Calculated properties

Formula  Space group  Theory  Remark  Calculated electronic band gap [eV]
calcium nickel oxide CaNi2O4  I4_1/amd  HSE  -  1.99
lithium promethium thulium selenide Li3Pm2TmSe6  C2/m  HSE  4f levels left out  2.25